Calculated properties

Compound; Symmetry; System; Method; Result
CaB2O4-I; -; T/K = 300; r²SCAN; "κ_lat 5.2 W m-1 K-1; κ_lat without phonon-isotope scattering 5.4 W m-1 K-1; lattice thermal conductivity at a grain size of 100 nm 4.6 W m-1 K-1; thermal diffusivity due to phonons 2.3 mm²/s; heat-capacity-weighted anharmonic linewidth-to-frequency ratio in percent 2.4"
beta-Li2SO4; P2_1/c, No. 14; T/K = 300; r²SCAN; "κ_lat 5.2 W m-1 K-1; κ_lat without phonon-isotope scattering 5.3 W m-1 K-1; lattice thermal conductivity at a grain size of 100 nm 3.8 W m-1 K-1; thermal diffusivity due to phonons 2.3 mm²/s; heat-capacity-weighted anharmonic linewidth-to-frequency ratio in percent 1.8"
β-VO(SO4); Pnma, No. 62; T/K = 600; r²SCAN+U; "κ_lat (a axis) 2.8 W m-1 K-1; lattice thermal conductivity κ_l in the b direction 3.2 W m-1 K-1; κ_L along c 1.6 W m-1 K-1"
PdS2O6F2; P-3; at 300 K; r²SCAN+rVV10; "κ_lat 1.9 W m-1 K-1; κ_lat without phonon-isotope scattering 1.9 W m-1 K-1; lattice thermal conductivity at a grain size of 100 nm 1.5 W m-1 K-1; thermal diffusivity due to phonons 0.93 mm²/s; heat-capacity-weighted anharmonic linewidth-to-frequency ratio in percent 3.0"
RbAu(SeO4)2; C2/m; at 300 K; r²SCAN; lattice thermal conductivity κ_l in the b direction 2.9 W m-1 K-1
SrPO3F; P2_1/c, No. 14; T/K = 600; r²SCAN; "κ_lat (a axis) 1.3 W m-1 K-1; κ_L along c 1.3 W m-1 K-1"
C3H4LiN7O; P-1, No. 2; T/K = 300; r²SCAN+rVV10; "κ_lat 3.7 W m-1 K-1; κ_lat without phonon-isotope scattering 3.7 W m-1 K-1; lattice thermal conductivity at a grain size of 100 nm 3.0 W m-1 K-1; heat-capacity-weighted anharmonic linewidth-to-frequency ratio in percent 1.8"
kieserite-type MgSeO4·H2O; -; T/K = 300; r²SCAN; "κ_lat (a axis) 5.4 W m-1 K-1; lattice thermal conductivity κ_l in the b direction 4.8 W m-1 K-1; κ_L along c 4.6 W m-1 K-1"
CuHPO4; R-3, No. 148; T/K = 300; r²SCAN; "κ_lat (a axis) 2.9 W m-1 K-1; lattice thermal conductivity κ_l in the b direction 2.9 W m-1 K-1; κ_L along c 3.6 W m-1 K-1"
KPuO2(CO3); P6_3/mmc, No. 194; T/K = 300; r²SCAN; "κ_lat 2.7 W m-1 K-1; lattice thermal conductivity at a grain size of 100 nm 2.3 W m-1 K-1; thermal diffusivity due to phonons 1.3 mm²/s; heat-capacity-weighted anharmonic linewidth-to-frequency ratio in percent 2.7"
Cr2(CN2)3; R-3c, No. 167; T/K = 300; r²SCAN; "κ_lat (a axis) 25 W m-1 K-1; lattice thermal conductivity κ_l in the b direction 25 W m-1 K-1; κ_L along c 28 W m-1 K-1"
UB2O6; C2/c, No. 15; T/K = 300; r²SCAN+rVV10; "κ_lat (a axis) 4.7 W m-1 K-1; lattice thermal conductivity κ_l in the b direction 10 W m-1 K-1; κ_L along c 2.3 W m-1 K-1"
La3Ga5O12; Ia-3d, No. 230; T/K = 600; r²SCAN; "κ_lat 3.7 W m-1 K-1; lattice thermal conductivity at a grain size of 100 nm 2.4 W m-1 K-1; thermal diffusivity due to phonons 1.2 mm²/s; percentage of the inverse lifetime of heat-carrying phonons due to four-phonon collisions 6; percent of lattice heat conduction due to interband phonon tunneling 24"
Gd2Zn(SO4)2(TeO3)2; P-1, No. 2; T/K = 300; r²SCAN; "κ_lat 2.0 W m-1 K-1; κ_lat without phonon-isotope scattering 2.0 W m-1 K-1; lattice thermal conductivity at a grain size of 100 nm 1.6 W m-1 K-1; thermal diffusivity due to phonons 0.95 mm²/s; heat-capacity-weighted anharmonic linewidth-to-frequency ratio in percent 2.5"
Ca2H3Br; P-3m1; at 300 K; r²SCAN; "κ_lat 1.9 W m-1 K-1; κ_lat without phonon-isotope scattering 1.9 W m-1 K-1"
Cs2Al2O(PO4)2; P-1; at 300 K; r²SCAN; "κ_lat (a axis) 1.9 W m-1 K-1; lattice thermal conductivity κ_l in the b direction 1.9 W m-1 K-1"
Ca6Co(CN2)2N3; P2_12_12, No. 18; T/K = 600; r²SCAN; "κ_lat 2.1 W m-1 K-1; κ_lat without phonon-isotope scattering 2.1 W m-1 K-1; lattice thermal conductivity at a grain size of 100 nm 2.0 W m-1 K-1; thermal diffusivity due to phonons 0.82 mm²/s"
In3GaO6; Ia-3, No. 206; T/K = 300; r²SCAN; "κ_lat 8.1 W m-1 K-1; κ_lat without phonon-isotope scattering 8.1 W m-1 K-1; lattice thermal conductivity at a grain size of 100 nm 4.7 W m-1 K-1; thermal diffusivity due to phonons 3.0 mm²/s; volumetric heat capacity at constant volume 2.66 MJ/(m³ K); heat-capacity-weighted anharmonic linewidth-to-frequency ratio in percent 2.3"
anti-bixbyite Mg3P2; -; T/K = 300; r²SCAN; "κ_lat 7.1 W m-1 K-1; lattice thermal conductivity at a grain size of 100 nm 4.0 W m-1 K-1; thermal diffusivity due to phonons 4.2 mm²/s"
GaPO3S; P1; at 300 K; r²SCAN; "κ_lat 9.5 W m-1 K-1; κ_lat without phonon-isotope scattering 9.6 W m-1 K-1; lattice thermal conductivity at a grain size of 100 nm 5.8 W m-1 K-1; thermal diffusivity due to phonons 5.6 mm²/s; heat-capacity-weighted anharmonic linewidth-to-frequency ratio in percent 1.4"
BeSeO3·H2O; P212121; at 300 K; r²SCAN; "κ_lat 2.5 W m-1 K-1; κ_lat without phonon-isotope scattering 2.6 W m-1 K-1; lattice thermal conductivity at a grain size of 100 nm 2.1 W m-1 K-1; thermal diffusivity due to phonons 1.1 mm²/s; heat-capacity-weighted anharmonic linewidth-to-frequency ratio in percent 2.4"
SiO2; I-42d, No. 122; T/K = 600; r²SCAN; "κ_lat 8.0 W m-1 K-1; κ_lat without phonon-isotope scattering 8.0 W m-1 K-1; lattice thermal conductivity at a grain size of 100 nm 7.3 W m-1 K-1; thermal diffusivity due to phonons 3.5 mm²/s; heat-capacity-weighted anharmonic linewidth-to-frequency ratio in percent 3.5"
ABW-type RbAlSiO4; -; T/K = 300; r²SCAN; "κ_lat 1.8 W m-1 K-1; κ_lat without phonon-isotope scattering 1.8 W m-1 K-1; lattice thermal conductivity at a grain size of 100 nm 1.7 W m-1 K-1; thermal diffusivity due to phonons 1.0 mm²/s; heat-capacity-weighted anharmonic linewidth-to-frequency ratio in percent 3.4"
KZr2(PO4)3; R-3c; at 300 K; r²SCAN; "κ_lat 1.5 W m-1 K-1; κ_lat without phonon-isotope scattering 1.5 W m-1 K-1; lattice thermal conductivity at a grain size of 100 nm 1.4 W m-1 K-1; thermal diffusivity due to phonons 0.79 mm²/s; heat-capacity-weighted anharmonic linewidth-to-frequency ratio in percent 4.4"